β-tin Si in I41/amd, (001) surface, 6.6 Å film; PET-OMat-S (machine-learned potential); surface energy: 0.80 J/m2 [experimental value: Si (Fd-3m): surface energy = 1.24 J/m²]
δ′-NbN in P63/mmc, (10-10) surface, 5.2 Å film; DFT (LDA) (remark: doubtful: it includes the strain energy of another functional's geometry); surface energy: 2.78 J/m2
ZrTiN2 in R-3m, (10-10) surface, 4.5 Å film; DFT (PBE) (remark: doubtful: it includes the strain energy of another functional's geometry); surface energy: 2.76 J/m2
Rb₂K₃Cl₅(010) in C2/m, #12, film thickness 8.0 Å; PET-MAD-S 1.6 (machine-learned potential); surface energy: 0.24 J/m2